Crystal & Symmetry & Method & Magnetic moment [μB per atom] \\
\hline
NaScTi15O32 & #25 & B3LYP & 0.00 \\
Ti2Nb2O9 & #59 & r2SCAN meta-GGA & 0.00 \\
tristrontium tungstate (Sr3WO6) & #88 & r²SCAN+U & 0.00 \\
Ba2HfNbO6 & Fm-3m & DFT (PBEsol) & 0.00 \\
Lu2ScTcC4 & #71 & r2SCAN meta-GGA & 0.00 \\
Ni3O4 & #12 & r²SCAN+U & 0.00 \\
Rb3AgAu3 & Cmcm & r2SCAN meta-GGA & 0.00 \\
ZrTiIr2As2 & P-4m2 & HSE06 hybrid DFT & 0.00 \\
NaLaSn6 & Fm-3m & r2SCAN meta-GGA & 0.00 \\
Mg2HgSe3 & #156 & r2SCAN meta-GGA & 0.00 \\
Ba2PdV2O8 & #12 & r2SCAN meta-GGA & 0.00 \\
Ba2ZnTeO6 & #166 & r²SCAN+rVV10 & 0.00 \\